Computed values

Task: estimate the r2SCAN meta-GGA result for W substituting for V (site 1 of 3) in V5Mo (P-3m1) (1 in 30).
Answer: DOS near EF (about ±0.4 eV) 1.309 states/eV per atom